Compound & Case & Method & Remark & Bader charge of the reacting Hf atom at the transition state [e] & Bader charge of the reacting H atom at the transition state [e] & Bader charge of the reacting N atom at the transition state [e] \\
\hline
bare a-HfO$_{2}$ slab & ligand transfer O* + Hacnac → O-H* + acnac* (acnac = 4-iminopent-2-en-2-olate), which hands acnac to a top Hf atom (originally bonded to 5 O), 1.19 nm² surface cell & r²SCAN+rVV10 & one patch of a glass that a learned potential made & 2.73 & 0.60 & -1.27 \\